Calculated properties

According to HSE06-D3(BJ)//r2SCAN+rVV10, the reaction [C4H9S]* + MoCl5 → Cl* + [C4H9S]MoCl4 at a full inhibitor layer of butanethiol (bound by BuSH + NH2* → C4H9S* + NH3; 3.4 per nm²) on 2×1 reconstruction of Si(100) with one NH2 and one H coadsorbed on each dimer and NH2 at the same end of every dimer in a row (surface cell area 1.18 nm²) (remark: not checked against measurements) has a reaction energy (from the separated reactants to the adsorbed products) of -1.15 eV and a reaction energy (from the separated reactants to the separated products) of -0.33 eV.
According to transition-state theory on rev-vdW-DF2//r2SCAN+rVV10, Co(CO)3(NO) adsorbed on a full inhibitor layer of aniline (bound by aniline → C6H6N* + ½ H2; 5.4 per nm²), less one molecule per cell, on clean Cu(111) (1.48 nm² periodic slab, gas held at 10 Pa) (remark: not checked against measurements; with estimated vibrations) has a log10 of the equilibrium fractional coverage by the intact molecule, ignoring reactions (250 °C) of -11.3.
According to transition-state theory on optB88-vdW//r2SCAN+rVV10, tetrakis(dimethylamido)hafnium adsorbed on a full inhibitor layer of octylphosphonic acid (bound by OctPO3H2 + OH* → PC8H18O3* + H2O; 4.1 per nm²), less one molecule per cell, on a-SiO2 slab with 4.1 surface OH per nm² (1.45 nm² periodic slab, gas held at 10 Pa) (remark: not checked against measurements; one patch of a glass that a learned potential made; the reference layer relaxed to a lower form; the slab has a lower form; with estimated vibrations) has a log10 of the equilibrium fractional coverage by the intact molecule, ignoring reactions (250 °C) of -5.4.
At the optB88-vdW//r2SCAN+rVV10 level, the reaction [C6H6N]* + Mo(MeCp)(CO)2(NO) → [C6H6N]Mo(MeCp)(CO)(NO)* + CO (Mo(MeCp)(CO)2(NO) = dicarbonyl(methylcyclopentadienyl)(nitrosyl)molybdenum) at a full inhibitor layer of aniline (bound by aniline → C6H6N* + ½ H2; 4.5 per nm²) on bare TiN(100) (1.78 nm² cell) (remark: not checked against measurements; from a constrained structure, not a true saddle) shows a transition-state energy (relative to the separated reactants) of 3.67 eV.
According to r2SCAN+rVV10, Hf(NO3)4 adsorbed on a full inhibitor layer of aniline (bound by aniline + OH* → C6H6N* + H2O; 4.2 per nm²), less one molecule per cell, on amorphous HfO2 with 6.7 OH per nm² (1.19 nm² cell) (remark: one patch of a glass that a learned potential made) has a shortest distance from the molecule's O to an inhibitor's H of 2.48 Å, a height of the precursor's Hf above the undisturbed layer's top heavy atom of 0.1 Å and a net Bader charge of the adsorbed molecule of -0.08 e.
According to transition-state theory on rev-vdW-DF2//r2SCAN+rVV10, the reaction Mo(PhEt)2 → C16H19Mo* + H* (by C-H scission; Mo(PhEt)2 = bis(ethylbenzene)molybdenum) at a full inhibitor layer of aniline (bound by aniline → C6H6N* + ½ H2; 2.7 per nm²) on clean W(110) (1.48 nm² periodic slab, gas held at 10 Pa) (remark: not checked against measurements; a structure isn't fully relaxed; with estimated vibrations) has a log10 of the reaction probability per collision (250 °C) of -8.1.
According to r2SCAN+rVV10, the reaction HfCl4 → HfCl4* (between the inhibitors) at a full inhibitor layer of butyltrihydroxysilane (bound by Si(nBu)(OH)3 → SiC4H11O3* + ½ H2; 5.1 per nm²), less one molecule per cell, on clean Ru(0001) (surface cell area 1.57 nm²) (remark: not checked against measurements; the reference layer relaxed to a lower form; the top may be a constrained point on the way into the layer) has a transition-state energy (relative to the separated reactants) of 0.11 eV and an activation barrier (from the adsorbed state) of 0.58 eV.
At the transition-state theory on optB88-vdW//r2SCAN+rVV10 level, the reaction Ru(PhEt)* + H2 → Ru(H2)* + PhEt on amorphous MoO3 with 4.1 OH per nm² (a model of molybdenum's native oxide), carrying the product of Ru(PhEt)(Et-chd) → Ru(PhEt)* + Et-chd (1.46 nm² cell, gas at 10 Pa) (remark: not checked against measurements; a lower path may exist; a structure isn't fully relaxed; from a constrained structure, not a true saddle; includes a rearrangement of the surface; its electronic state is in doubt; one patch of a glass that a learned potential made; the precursor's own reaction is doubtful; with estimated vibrations) shows a Arrhenius activation energy of the reaction from the adsorbed state (250 °C) of 0.68 eV and a log10 of the rate constant of the reaction from the adsorbed state in s⁻¹ (250 °C) of 8.0.
According to r2SCAN+rVV10, the reaction AlCl3 → AlCl2* + Cl* at a full inhibitor layer of butanethiol (bound by BuSH → C4H9S* + ½ H2; 5.9 per nm²), less one molecule per cell, on clean Mo(110) (surface cell area 1.54 nm²) has a reacting Al-Cl distance at the transition state of 2.63 Å, a reacting Al-Mo distance at the transition state of 2.72 Å and a reacting Cl-Mo distance at the transition state of 2.67 Å.
According to transition-state theory on ωB97M-V//r2SCAN+rVV10, the reaction Ru(CO)3(dmbd·H)* + H2 → Ru(CO)2(dmbd·H)(H2)* + CO on amorphous WO3 with 4.1 OH per nm² (a model of tungsten's native oxide), carrying the product of O-H* + Ru(dmbd)(CO)3 → O-Ru(CO)3(dmbd·H)* (1.46 nm² periodic slab, gas held at 10 Pa) (remark: not checked against measurements; one patch of a glass that a learned potential made; the ligand could probably leave far faster unaided; the saddle may be that of another motion; with estimated vibrations) has a log10 of the net rate per site in s⁻¹, ignoring competing reactions (150 °C) of -8.0, a log10 of the net rate per site in s⁻¹, ignoring competing reactions (250 °C) of -5.3, a log10 of the net rate per site in s⁻¹, ignoring competing reactions (350 °C) of -3.4 and a log10 of the net rate per site in s⁻¹, ignoring competing reactions (450 °C) of -2.0.
According to transition-state theory on rev-vdW-DF2//r2SCAN+rVV10, the reaction Hf(NMe2)4 → C8H23HfN4* + H* (by C-H scission; Hf(NMe2)4 = tetrakis(dimethylamido)hafnium) at a full inhibitor layer of butanethiol (bound by BuSH → C4H9S* + H*; 3.6 per nm²), less one molecule per cell, on bare CoSi2(111) slab with a Si-Co-Si top trilayer (1.10 nm² periodic slab, gas held at 10 Pa) (remark: not checked against measurements; other bonds change too; with estimated vibrations) has a log10 of the reverse rate constant in s⁻¹ (250 °C) of 7.5.
According to transition-state theory on r2SCAN+rVV10, the reaction Ru(tmm)(CO)3 → C7H5O3Ru* + H* (by C-H scission, and then H2O leaves to the gas; Ru(tmm)(CO)3 = tricarbonyl(trimethylenemethane)ruthenium) at a full inhibitor layer of (dimethylamino)trimethylsilane (bound by SiMe3(NMe2) + H* → SiC3H9* + C2H7N; 2.8 per nm²), less one molecule per cell, on wurtzite CoO(0001) with 5.7 bridging OH per nm² (a model of cobalt's native oxide) (1.40 nm² cell, gas at 10 Pa) (remark: not checked against measurements; with estimated vibrations) has a Arrhenius activation energy of the reaction from the adsorbed state (250 °C) of 1.14 eV, a log10 of the prefactor of the reaction from the adsorbed state in s⁻¹ (250 °C) of 12.3, a log10 of the rate constant of the reaction from the adsorbed state in s⁻¹ (250 °C) of 1.3, a log10 of the reverse rate constant in s⁻¹ (250 °C) of 8.3, a Arrhenius activation energy of desorption of the gaseous product (250 °C) of 0.90 eV and a log10 of the prefactor of desorption of the gaseous product in s⁻¹ (250 °C) of 16.8.